First-principles data

crystal  case  functional  remark  result
Ru(Me-amd)(CO) adsorbed on Al/Ru-terminated RuAl(110)  Me-amd: N,N'-dimethylacetamidinate  optB88-vdW//rev-vdW-DF2  the same calculation in rev-vdW-DF2 missed its lab check  formation energy (against Ru(s), CH4(g), NH3(g), H2O(g) and H2(g)) 4.63 eV
β-PbF2(111)  reaction Pb* + 2 F* + 2 H2(g) → Pb vacancy + PbH2(g) + 2 HF(g) at a top Pb atom (originally bonded to 7 F), 1.35 nm² cell  rev-vdW-DF2//r2SCAN+rVV10  r2SCAN+rVV10 missed its lab check on which materials etch; may include a rearrangement of the surface; the vacancy's form may be peculiar to r2SCAN+rVV10  overall reaction energy per atom removed 5.53 eV
theta-Al₂O₃  Hᵢ-V_Al complex, charge 0, spin 1, on the Al site with 4 O at a mean 1.77 Å, about C1 symmetry, nucleus: O with 4 Al at 1.80 to 2.03 Å, 2.64 Å from the atom with the most spin  HSE06 hybrid DFT  -  principal ¹⁷O hyperfine value (smallest in size) -0.55 MHz; principal ¹⁷O hyperfine value (middle in size) -0.60 MHz; principal ¹⁷O hyperfine value (largest in size) -8.89 MHz; core-polarization part of the isotropic ¹⁷O hyperfine coupling 2.11 MHz
an N vacancy with added F near the interface of SiO2 on the polar faces of GaN  3.9 Å into the GaN from interface 1, the Ga face, (0001), of GaN against SiO2  HSE06 hybrid DFT  one site in one model; a metastable level; this method missed its lab check  transition level above valence band of GaN (+2/+1) 2.73 eV; transition level above valence band of GaN (+1/0) 2.32 eV
reaction Pt(CH2CHCH2)2* → Pt(CH2CHCH2)* + CH2CHCH2* on Si-terminated PtSi(011) (axes b < a < c) precovered with 3.8 N(CH3)2 per nm²  supercell area of 1.58 nm²  RPBE//rev-vdW-DF2  the reactant is unbound in this method, so this means little  activation barrier from the adsorbed reactant 0.14 eV
(0001)-oriented wurtzite-type Al₀.₆₇Sc₀.₃₃N between Ru(0001) electrodes at zero bias  8 cation planes thick, ordered alloy with zigzag chains of the rarer cation, hcp Ru strained to fit the film, abrupt single-domain model, with 2/3 N added for each outermost cation at its top interface, at the bottom electrode  PBEsol on r2SCAN+rVV10 geometries  the same calculation in r2SCAN+rVV10 missed its lab check; includes any change in the interface's bonding  change in the electron barrier on polarization switching (pointing away from the electrode minus toward it) -0.18 eV
amorphous Ga-Zn oxide (Ga:Zn = 2:1)  Ga atom (bonded to 4 O; 3.96 Å from the defect) at interstitial H (charge +1; as a hydroxyl; nearest metals Ga at 2.3 Å, Ga at 2.6 Å, Ga at 2.7 Å, Ga at 3.1 Å and Ga at 3.3 Å)  LAK on r2SCAN geometries  such values missed their lab check; a learned potential made the glass; includes a lasting rearrangement of the glass  quadrupole coupling C_Q of ⁷¹Ga -14.2 MHz
Pt solute at the Σ5(310)[001] STGB in fcc Rh  0.91 nm² per solute atom  GGA-PBEsol  the same calculation in r2SCAN missed its lab check  segregation energy from a substitutional site in bulk Rh (negative if bound) (most stable site) -0.19 eV
OH-terminated α-cristobalite SiO₂(101) with 4.9 single Si-OH groups per nm²  band of the O-H stretch of weakly hydrogen-bonded OH bonded to Si (the higher in wavenumber of 2 such; 2 modes per cell) at the reacting site before the step O-H* + Si(nPr)(OMe)3 → O-Si(OMe)3* + C3H8, 1.6 nm² surface cell  r2SCAN+rVV10  not checked against measurements  infrared intensity (per cell, field normal to the surface) 7.2 km/mol
ferroelectric orthorhombic HfO₂  Ta_Hf-N_O complex, charge +1, spin 1/2, on the O site with 3 Hf at a mean 2.10 Å, about C1 symmetry, nucleus: Ta with 1 N at 2.00 Å and 6 O at 2.02 to 2.15 Å, part of the defect, 2.0 Å from the atom with the most spin  r2SCAN on HSE06 geometries  transition-metal guests' couplings missed their lab check; the electron may be partly the host's own; the isotropic part lacks core polarization; in a test radical the isotropic part was over 25% off the all-electron value  axial ¹⁸¹Ta hyperfine coupling b (A∥ = a + 2b) 2.09 MHz
reaction of the F⁻ anion with GeH₂(SiH₃)–SiH₃ (model compound for SiGe) that cleaves the Ge–Si linkage in water  1 extra explicit H2O, 1 M etchant, direct path, no adduct  PBE0-D3(BJ)/SMD//B3LYP-D4  this method missed its lab check; with so few waters the barrier may be far off; ωB97M-V's barriers for Ge and SiGe are far above those from measured etch rates  Gibbs energy barrier at 25 °C (largest rise from the reactants or any minimum reached first) 137.2 kJ/mol; log10 of the Eyring rate per bond in s⁻¹ (25 °C, 1 mol/L of etchant) -11.2
Sc_Al + V_N complex at the (213̄0)-plane 180° domain wall in wurtzite AlN  IDB* model, kink interval 2½ cells, step mechanism: kink motion, charge: +1, sites: (0.333, 0.667, 0) and (-0.333, 0.333, 0) in nonpolar parent cell coordinates, wall area per defect: 123 Å²  HSE06 on r2SCAN+rVV10 geometries  not checked against measurements; uncorrected for its images' field, which can attract the wall  highest overall climb for the wall to pass the defect (easier direction) 1.872 eV; highest overall climb for the wall to pass the defect (harder direction) 1.922 eV